Computed values

r2SCAN+rVV10 gives polar orthorhombic (Pca21) HfO2 with Ba on 6.25% of the cation sites and W on 6.25% of the cation sites (zero stress, single Hf28Ba2W2O64 SQS cell, homogeneous polarization switching with polar and spacer layers interchanged) (remark: not checked against measurements; another path to the same state is lower) an energy barrier for polarization reversal of 40.4 meV per formula unit.
GGA-PBEsol predicts that vacancy-compensated Ga-doped Pca2₁ ZrO2, Ga on 6.25% of cation sites and vacancies on 1.56% of O sites (biaxially strained (-1%) (111) film, single Zr30Ga2O63 SQS, coherent polarization reversal, O-crossing path through Pbcm (cation planes traversed)) (remark: not checked against measurements; the polar phase is strongly distorted) has an energy barrier for polarization reversal of 118.8 meV per formula unit, an energy difference between the reversed and initial states at fixed dopant positions of 6.8 meV per formula unit and a spontaneous polarisation along c, taken as half the switched charge of 74.0 μC cm⁻².
GGA-PBEsol predicts that wurtzite-structure ZnS with 4.17% of its cation sites occupied by Mg (zero pressure, single Zn46Mg2S48 SQS realization, uniform (no nucleation or domain walls) switching through the layered hexagonal structure) (remark: not checked against measurements) has an energy barrier for polarization reversal of 327.1 meV per formula unit and an energy difference between the reversed and initial states at fixed dopant positions of 0.0 meV per formula unit.
LDA predicts that wurtzite-structure ZnO with 4.17% cation-site occupancy by zirconium and 4.17% charge-compensating metal-site vacancies (zero pressure, single Zn44Zr2O48 SQS realization, uniform (no nucleation or domain walls) switching through the layered hexagonal structure) (remark: not checked against measurements) has an energy barrier for polarization reversal of 88.0 meV per formula unit, an energy difference between the reversed and initial states at fixed dopant positions of 15.9 meV per formula unit and a spontaneous polarisation along c, taken as half the switched charge of 80.1 μC cm⁻².
LDA predicts that vacancy-compensated Be-doped Pca2₁ Hf0.5Zr0.5O2, Be on 3.12% of cation sites and vacancies on 1.56% of O sites ((111) film, -2% biaxial strain, one Zr16Hf15BeO63 SQS, lowest-barrier unconstrained switching path found, 32 f.u.) (remark: not checked against measurements) has an energy barrier for polarization reversal of 20.3 meV per formula unit.
GGA-PBEsol gives vacancy-compensated Na-doped Pca2₁ HfO2, Na on 6.25% of cation sites and vacancies on 4.69% of O sites (stress-free, single Hf30Na2O61 special quasirandom structure, collective polarization reversal through the Pbcm intermediate with oxygen crossing the cation planes) (remark: not checked against measurements) an energy barrier for polarization reversal of 176.3 meV per formula unit, an energy difference between the reversed and initial states at fixed dopant positions of 18.0 meV per formula unit and a spontaneous polarisation along c, taken as half the switched charge of 67.2 μC cm⁻².
HSE06 on r2SCAN+rVV10 geometries predicts that polar orthorhombic (Pca21) Hf0.5Zr0.5O2 with La on 6.25% of the cation sites and Ta on 6.25% of the cation sites (biaxially strained (-2%) (001) film, single Hf14Zr14La2Ta2O64 SQS, coherent polarization reversal, O-crossing path through Pbcm (cation planes traversed)) (remark: not checked against measurements) has an energy barrier for polarization reversal of 144.5 meV per formula unit.
HSE06 on r2SCAN+rVV10 geometries predicts that wz-Al0.67Sc0.33N:Mg,Hf with 4.17% Mg and 4.17% Hf as percentages of all cation sites (stress-free, single Al28Sc16Hf2Mg2N48 special quasirandom structure, lowest-barrier path found without constraints for polarization reversal in 48 formula units) (remark: not checked against measurements; its saddle is one of uniform reversal) has an energy barrier for polarization reversal of 44.0 meV per formula unit.
r²SCAN predicts that polar orthorhombic (Pca21) ZrO2 with C on 1.56% of the anion sites and compensating vacancies on 1.56% of the O sites (stress-free, Zr32CO62 cell, uniform polarization reversal through the tetragonal structure) (remark: not checked against measurements) has an energy barrier for polarization reversal of 17.7 meV per formula unit, an energy difference between the reversed and initial states at fixed dopant positions of -0.1 meV per formula unit and a spontaneous polarisation along c, taken as half the switched charge of 44.5 μC cm⁻².
GGA-PBEsol predicts that wz-AlN:Mg,W with 6.25% Mg and 2.08% W as percentages of all cation sites (stress-free, single Al44Mg3WN48 special quasirandom structure, lowest-barrier path found without constraints for polarization reversal in 48 formula units) (remark: not checked against measurements) has an energy barrier for polarization reversal of 75.1 meV per formula unit.
HSE06 on r2SCAN+rVV10 geometries gives wz-AlN:Mg,V with 8.33% Mg and 4.17% V as percentages of all cation sites (zero pressure, single Al42Mg4V2N48 SQS realization, uniform (no nucleation or domain walls) switching through the layered hexagonal structure) (remark: not checked against measurements) an energy barrier for polarization reversal of 178.6 meV per formula unit.
LDA gives polar orthorhombic (Pca21) HfO2 with La on 6.25% of the cation sites and Ta on 6.25% of the cation sites ((001) film at -2% biaxial strain, one quasi-random Hf28La2Ta2O64 cell, uniform polarization reversal through the tetragonal structure) (remark: not checked against measurements) an energy barrier for polarization reversal of 54.3 meV per formula unit, an energy difference between the reversed and initial states at fixed dopant positions of -6.8 meV per formula unit and a spontaneous polarisation along c, taken as half the switched charge of 59.1 μC cm⁻².